DFT results

| Crystal | Space group | Method | Average distance d_avg from Sb to the 6 nearest atoms [Å] |
|---|---|---|---|
| BiSbNb2O8 | P-1 | r2SCAN meta-GGA | 2.406 |
| BiAl2SbO8 | Immm | HSE06 hybrid DFT | 1.980 |